First-principles data

ScAgZn2 (F-43m, #216), Mg_Ag, on 1 of 8 sublattice sites | MACE-MPA-0 (machine-learned potential) | substitution energy: 0.42 eV